Calculated properties

| formula | space group | theory | mean atomic volume [Å3/atom] |
|---|---|---|---|
| K2Ca2BiP | P4mm, #99 | r²SCAN+rVV10 | 35.3 |
| K2Li2PdO4 | C2/m | r²SCAN | 11.9 |
| CoPtS4 | P2/m, #10 | r²SCAN+rVV10 | 16.3 |
| C12H18Co3N4O18 | P-1 | r²SCAN+U+rVV10 | 8.9 |